| formula | symmetry | case | method | mean Fermi velocity [×10⁵ m/s] |
|---|---|---|---|---|
| HfNiGe | Pnma | structure optimized with r2SCAN, axes chosen so that c > a > b | r2SCAN + SOC | 2.86 |
| PtCd | P4/mmm | relaxed using the r2SCAN functional | GGA-PBEsol | 11.4 |
| C54 titanium disilicide | Fddd | relaxed using the r2SCAN functional, a the shortest axis and c the longest | r²SCAN | 7.00 |
| YPt2Si2 | P4/nmm | relaxed using the r2SCAN functional | GGA-PBEsol | 5.91 |
| MoZn7 | Fm-3m | relaxed using the r2SCAN functional | r²SCAN | 6.54 |
| Hf9Ni11 | I4/m | relaxed using the r2SCAN functional | r²SCAN | 2.86 |
| Li2RhIn | F-43m | relaxed using the r2SCAN functional | r²SCAN | 8.44 |
| α-NbPd3 | - | relaxed using the r2SCAN functional | LAK | 5.64 |